DFT results

With PBE, we obtain for PdIn2Cu3Sn2 (Pm, No. 6) (lattice parameters set to PdAg2Cu3Sn2 values) a mean distance to the nearest neighbour of 2.707 Å and a mean distance from the In site to its 12 nearest neighbours of 2.904 Å.
With GFN1-xTB (tight binding), we obtain for Pb6OTe5 (C2/m) (-2.4% biaxial strain in the (001) plane) an energy relative to the unstrained cell of 16.91 meV/atom and a mean in-plane stress, positive in tension of -4.156 GPa.
Calculations on PtNiGe2 (Pmc21, No. 26) (+3.6% biaxial (001) strain at constant perpendicular cell length) with MACE-MPA-0 (machine-learned potential) yield an energy relative to the unstrained cell of 27.40 meV/atom and a mean in-plane stress, positive in tension of 7.055 GPa.
Calculations on K2LaLuS4 (C2/m) with PBE yield a hole mass (harmonic mean over directions) of 0.671 m_e.